Calculations on BaUTiO₆ in P2₁/c with r2SCAN yield a conduction-band density-of-states effective mass of 31 m_e, an effective density of states for electrons at room temperature of 4.2e+21 per cm³, a ΔE to next CB of 0.00 eV, an effective hole mass of 1.7 m_e, a hole density-of-states effective mass of 1.7 m_e and a valence-band effective DOS at room temperature of 5.8e+19 per cm³.
With r2SCAN, we obtain for LaMgSiH in P4/nmm a fraction of incident sunlight absorbed by an opaque specimen of 49 %, a visible light transmission (VLT) through a 10 nm film of 20 %, a hyperbolic spectral bandwidth Δ(ħω) of 0.00 eV and a mean interband ε″ (800–2500 nm) of 14.